Simulation summary

| Formula | System | Functional | Remark | Wavenumber of the soft transverse optical phonon polarised along a [cm-1] | Soft-mode frequency ωs in the b direction [cm-1] | Soft-mode frequency along the c axis [cm-1] | Ratio of the soft-mode dielectric strength to the ionic permittivity along a | Soft-mode dielectric strength normalised to the sum over all polar phonons (E ∥ b) | c-axis soft-mode contribution normalized to the c-axis ionic dielectric constant |
|---|---|---|---|---|---|---|---|---|---|
| 8-formula-unit perovskite BaTiO3 supercell with 4 K for Ba and 4 Nb for Ti | one quasi-random cell, stress-free, space group Cc, pseudocubic axes a ≤ b ≤ c | DFT-LDA | the same calculation in r2SCAN+rVV10 missed its lab check; the cell is polar, so this may be a frozen ferroelectric's response | 101 | 112 | 112 | 0.36 | 0.13 | 0.13 |